Simulation summary

| compound | symmetry | system | theory | calculated band gap [eV] |
|---|---|---|---|---|
| ordered HfSnS₃.₅Te₀.₅ | #8 | at 4 GPa | HSE06 | 0.53 |